formula	space group	system	theory	result
hexagonal Bi3InZr5(10-10) surface	P6_3/mcm	-	r²SCAN	work function 4.07 eV
Sc2C	P-3m1	(10-13) surface	GGA-PBEsol	work function 2.98 eV
hexagonal La3NaTe4	P6_3/mmc	-	r2SCAN+rVV10	density 5.74 g/cm³; energy above competing phases 26 meV/atom; cohesive energy 4.70 eV/atom; states at Fermi level 0.45 per eV per atom
orthorhombic NNiZr2	Cmcm	neutral N monovacancy (V_N)	r²SCAN	change of the net moment by a vacancy 0.00 μB